## B substituting for Se in free-standing monolayer 2H-MoSe$_2$
HSE results
remark: such values missed their lab check
(+/0) charge transition level above the VBM: -0.10 eV
(+/0) charge transition level below the CBM: 2.08 eV
Fermi-level position of the +1/0 charge-state transition, with the vacuum level as zero: -5.82 eV
(0/-) charge transition level above the VBM: 0.76 eV
(0/-) charge transition level below the CBM: 1.22 eV
Fermi-level position of the 0/-1 charge-state transition, with the vacuum level as zero: -4.97 eV

## amorphous SiO$_2$ film surface with an areal OH density of 4.1/nm², reaction O-[C4H12NSi]* + MoOCl4 → O-MoCl4(O[C4H12NSi])* at a full inhibitor layer of bis(dimethylamino)dimethylsilane (bound by SiMe2(NMe2)2 + H* → SiC4H12N* + C2H7N; 2.1 per nm²), less one molecule per cell,, 1.45 nm² surface unit cell, gas-phase pressure of 10 Pa
transition-state theory on rev-vdW-DF2//r2SCAN+rVV10 results
remark: not checked against measurements; one patch of a glass that a learned potential made; the adsorbed precursor is ionized, so this holds only at about one per cell; the reference layer relaxed to a lower form; the slab has a lower form; with estimated vibrations
log10 k$_{fwd}$ (k$_{fwd}$ in s⁻¹, adsorbed reactant) at 400 °C: -3.3

## ZrO$_2$:Sb (Pca2₁, 12.5% cation-site substitution, 3.12% of O sites vacant for charge balance), stress-free cell, one SQS of composition Zr$_{28}$Sb$_4$O$_{62}$, uniform +P to -P reversal, polar ↔ spacer layers
GGA-PBEsol results
remark: not checked against measurements
barrier height for polarization switching: 30.8 meV per formula unit
energy difference between the reversed and initial states at fixed dopant positions: 28.4 meV per formula unit
spontaneous polarization P$_s$ (half the switched charge along c): 38.8 μC cm⁻²

## Al (fcc) sigma-3 (111)[1$\bar{1}$0] symmetric tilt grain boundary containing Cu, area per solute atom of 0.83 nm²
r²SCAN results
remark: only its sign was checked against measurements
solute-induced change in the work of separation per solute atom in the Rice-Wang model, lowest-energy site on either fracture surface (negative = embrittling): 0.03 eV
change in ideal work of separation per area, solute in its most stable free-surface site on either side: 0.01 J/m2

## gaseous Ga(NEt2)2⁻, anion of: bis(diethylamido)gallium
ωB97M-V//ωB97X-D3(BJ) results
ground-state spin multiplicity (2S + 1): 1

## H$_2$S/β-Si$_3$N$_4$(0001) with 6.0 F nm⁻² and 6.0 NH nm⁻², adsorbed as the whole molecule, 0.67 per square nanometre
RPA@PBEsol//r2SCAN+rVV10 results
remark: not checked against measurements
E$_{ads}$ (negative for stable adsorption): -0.21 eV

## non-crystalline In-Ga oxide of metal composition In:Ga = 3:1, O atom (bonded to 2 In and 1 Ga; to 1 In and 2 Ga without the defect; 2.77 Å from the defect) at an O vacancy holding one H (charge -1; as H on metal; the missing O was bonded to 3 In and 1 Ga; nearest metals In at 2.1 Å, Ga at 2.2 Å, In at 2.5 Å, In at 2.7 Å and In at 3.7 Å)
r²SCAN results
remark: not checked against measurements; a learned potential made the glass; it may ionize in a larger cell; metals trap two of the electrons, and in HSE06 such forms are almost never as stable as charge +1; without the cell's charged background, about 0.2 eV higher per unit of positive charge; with the core hole its sign may differ
initial-state O 1s core-level binding energy shift relative to the O average in the defect-free film: 0.05 eV
O 1s binding energy shift without final-state effects, relative to the same atom in the absence of the defect: -0.56 eV

## tetragonal PbTiO$_3$ [P4mm, No. 99], Ti-site Mo (MoTi)
HSE results
300 K emission peak width (FWHM) for capture of a CBM electron by the +2 charge state: 0.64 eV

## *MoO$_2$(NH$_3$)Cl$_2$ → *MoO$_2$(HCl)(NH$_2$)Cl on β-Mo$_2$N(001) (Mo/N termination)
optB88-vdW//rev-vdW-DF2 results
remark: this method puts whole depositions too far uphill
surface reaction energy ΔE, each adsorbate in its own cell: 1.26 eV

## HfO$_2$:Mg (Pca2₁, 3.12% cation-site substitution, 1.56% of O sites vacant for charge balance), (111) film, +3% biaxial strain, Hf$_{31}$MgO$_{63}$ SQS cell, homogeneous polarization switching via Pbcm with O crossing the cation planes
HSE06 on r2SCAN+rVV10 geometries results
calculated E$_g$ (at the transition state): 5.14 eV

## non-crystalline In-Zn oxide of metal composition In:Zn = 1:1, In atom (bonded to 5 O at 2.08 to 2.22 Å), quenched, defect-free, sample ID 4
r²SCAN results
remark: such values missed their lab check, which had only other elements; a learned potential made the glass
C_Q(¹¹⁵In): 359 MHz
quadrupole asymmetry parameter η: 0.05

## underdense amorphous InGaZnO$_4$ of density 4.75 g/cm³, O atom (bonded to 1 In and 2 Ga at 1.86 to 2.09 Å), quenched, defect-free, sample ID 8
HSE06 on r2SCAN geometries results
remark: such values missed their lab check; a learned potential made the glass
¹⁷O quadrupole coupling constant (C_Q): 5.43 MHz